First-principles data

[GGA-PBEsol] B2 IrAl, at p = 12 GPa: volume per atom = 13 Å³/atom
[GGA-PBEsol] CaMgMo2N6 in P1, +2% biaxial strain in the (010) plane (remark: doubtful: it relaxed to a cell whose proportions differ from the given one's by over 8%): hole effective mass mh* harmonically averaged over directions = 0.980 m₀, strain energy per atom = 5.405 meV atom⁻¹, half-trace of the in-plane stress tensor (compression negative) = 3.293 GPa
[MACE-MPA-0 (machine-learned potential)] monoclinic Pd5PtC2 in C2, No. 5 (remark: without LO-TO splitting): highest Γ-point phonon frequency = 447 1/cm
[evGW@r2SCAN] trigonal Pb3SrTa2S9 in P-3m1, No. 164: calculated lowest direct band-gap energy E_dir = 1.627 eV